Simulation summary

crystal & symmetry & theory & remark & energy of mixing from BaZn2O3 and BaCd2O3 in the Immm structure [meV/atom] \\
\hline
Ba1 Cd1 O3 Zn1 & Imm2, #44 & MACE-MPA-0 (machine-learned potential) & - & 20.12 \\
Ba2 Cd3 O6 Zn1 & C2, #5 & WC & doubtful: the cell and its end members may not have kept one structure & 15.17 \\